Simulation summary

Compound & Space group & Case & Method & Lowest optical phonon at the zone centre (negative if imaginary) [cm⁻¹] \\
\hline
ordered Cd0.5Hg0.5Te & P-4m2 & pressurized to 1 GPa & CHGNet 0.3.0 (machine-learned potential) & 15.66 \\
K2RhF6 (potassium rhodium fluoride) & P-3m1 & - & DFT (r2SCAN) & 57.60 \\